{"compound": "CrGaS2Br2", "space_group": "Pmm2", "system": "sheet, 2 layers", "method": "HSE06", "remark": "doubtful", "electron affinity [eV]": 5.22}
{"compound": "alpha-Ga2O3(0001)", "system": "slab thickness = 4.5 Å", "observed": "Ga2O3 (C2/m): electron affinity = 4 eV", "method": "revPBE", "electron affinity [eV]": 3.50}
{"compound": "TiO2", "system": "film, in (001) orientation,, about 9 Å thick, with sulfur in place of the outermost oxygen", "method": "HSE06", "electron affinity [eV]": 4.78}
{"compound": "Ga3AlN4(010)", "space_group": "Cm", "system": "slab thickness = 7.9 Å", "method": "LDA", "electron affinity [eV]": 4.16}
{"compound": "tetragonal HfO2(101)", "system": "slab thickness = 11.7 Å", "observed": "HfO2 (phase not stated): electron affinity = 2.7 eV", "method": "rSCAN", "electron affinity [eV]": 2.39}
{"compound": "ZrSSe", "space_group": "P3m1", "system": "freestanding sheet, 1-layer", "method": "HSE06@PBE", "remark": "doubtful", "electron affinity [eV]": 4.75}
{"compound": "Ga4AlAs4Sb", "space_group": "Cm", "system": "(010) surface, 8.1 Å film", "method": "r2SCAN+rVV10", "electron affinity [eV]": 4.04}
{"compound": "Mo2S3Se", "space_group": "P21/m", "system": "sheet, 1 layer", "method": "HSE06", "remark": "doubtful", "electron affinity [eV]": 3.78}
{"compound": "Bi2O2Se(101)", "space_group": "I4/mmm", "system": "slab thickness = 7.5 Å", "method": "HSE06@PBE", "electron affinity [eV]": 2.86}
{"compound": "GeS2", "space_group": "P4_2/nmc", "system": "freestanding sheet, 1-layer", "method": "LDA", "electron affinity [eV]": 3.84}
{"compound": "GeBiSbTe4", "space_group": "Cm", "system": "freestanding sheet, 1-layer", "method": "PBE+rVV10L", "remark": "doubtful", "electron affinity [eV]": 4.86}
{"compound": "MgCd2O3(11-20)", "space_group": "P3m1", "system": "slab thickness = 5.2 Å", "method": "HSE06", "electron affinity [eV]": 3.89}
{"compound": "Pb3STe2", "space_group": "I4/mmm", "system": "(100) surface, 8.9 Å film", "method": "PBEsol", "electron affinity [eV]": 4.04}
{"compound": "Sb2Se3", "space_group": "Pnma", "system": "freestanding sheet, 1-layer", "observed": "Sb2Se3 (Pnma): electron affinity = 4.15 eV", "method": "r2SCAN+rVV10", "electron affinity [eV]": 4.32}
{"compound": "SiO2", "system": "film, in (001) orientation,, about 9 Å thick, with selenium in place of the outermost oxygen", "method": "r²SCAN", "electron affinity [eV]": 4.00}
{"compound": "Al2Se3(010)", "space_group": "Cc", "system": "slab thickness = 13.4 Å", "method": "r²SCAN", "electron affinity [eV]": 3.90}
{"compound": "pyrite-type SnO2(001)", "system": "slab thickness = 7.7 Å", "observed": "SnO2 (P42/mnm): electron affinity = 4.8 eV", "method": "PBEsol", "electron affinity [eV]": 6.46}
{"compound": "Zn4SSe3(11-20)", "space_group": "R3m", "system": "slab thickness = 7.9 Å", "method": "r²SCAN", "electron affinity [eV]": 3.45}
{"compound": "rutile MnF2(001)", "space_group": "P4_2/mnm", "system": "slab thickness = 9.9 Å", "method": "PBEsol", "remark": "not the ground state", "electron affinity [eV]": 2.92}
{"compound": "Ga2TeSe", "space_group": "R3m", "system": "freestanding sheet, 1-layer", "method": "r2SCAN+rVV10", "remark": "doubtful", "electron affinity [eV]": 4.06}
{"compound": "Pb2ZrTiO6(010)", "space_group": "Amm2", "system": "slab thickness = 16.0 Å", "method": "PBEsol", "electron affinity [eV]": 3.10}
{"compound": "Ge", "space_group": "I4/mmm", "system": "(101) surface, 10.3 Å film, hydrogen-capped", "method": "PBE", "electron affinity [eV]": 3.78}
{"compound": "PtGeO3", "space_group": "Cc", "system": "(010) surface, 17.6 Å film", "method": "RPBE", "electron affinity [eV]": 5.18}
{"compound": "Zn5Se4Te(11-20)", "space_group": "R3m", "system": "slab thickness = 6.0 Å", "method": "PBEsol", "electron affinity [eV]": 3.68}
{"compound": "Bi3SbTe6", "space_group": "Cm", "system": "sheet, 3 layers", "method": "r2SCAN+D3(BJ)", "remark": "doubtful", "electron affinity [eV]": 4.46}
{"compound": "LiCoF4(010)", "space_group": "P2_1/c", "system": "slab thickness = 4.8 Å", "method": "WC", "remark": "not the ground state", "electron affinity [eV]": 7.35}
{"compound": "Cu2O", "space_group": "Pn-3m", "system": "(111) surface, 10.0 Å film", "observed": "Cu2O (cuprite, Pn-3m): electron affinity = 3.1 eV (300 K, approximate)", "method": "PBE", "electron affinity [eV]": 4.30}
{"compound": "Pb2SSe", "space_group": "P4/mmm", "system": "(110) surface, 6.0 Å film", "method": "PBEsol", "electron affinity [eV]": 3.13}
{"compound": "wurtzite InAs(11-20)", "system": "slab thickness = 6.5 Å", "observed": "InAs (F-43m): electron affinity = 4.9 eV (300 K)", "method": "LDA", "electron affinity [eV]": 4.34}
{"compound": "Li2LuBiS4(010)", "space_group": "C2/m", "system": "slab thickness = 5.8 Å", "method": "PBEsol", "electron affinity [eV]": 4.22}
{"compound": "alpha-quartz GeO2", "space_group": "P3121", "system": "(0001) surface, 7.6 Å film", "method": "PBEsol", "electron affinity [eV]": 5.46}
{"compound": "Mg2CdZnO4(11-20)", "space_group": "R-3m", "system": "slab thickness = 6.1 Å", "method": "PBEsol", "electron affinity [eV]": 4.20}